Computed values

Compound & Space group & System & Functional & Remark & Result \\
\hline
pyrite-type GeN2 & Pa-3 & +1.5% biaxial strain in the (001) plane & AM05 & - & strain energy Es 6.501 meV/atom; avg. in-plane stress (+ = tension) 8.170 GPa \\
SrAgZn & Imm2 & - & DFT (PBEsol) & - & ΔEf -0.25 eV/atom \\
ordered K0.75Na0.25Cl & Cmmm, orthorhombic & - & DFT (PBEsol) & - & wavenumber of the lowest-lying optical phonon at the Brillouin zone centre (negative if imaginary) 61.41 cm⁻¹; mean clamped-ion dielectric constant 2.431; zero-frequency electronic refractive index (directional average) 1.559 \\
ordered AuGaTe1.5Se0.5 & C2, monoclinic & biaxially strained by -3.6% in the (001) plane, cell otherwise fixed & DFT (PBEsol) & without LO-TO splitting & highest phonon wavenumber at q = 0 (without LO–TO splitting) 248 cm⁻¹ \\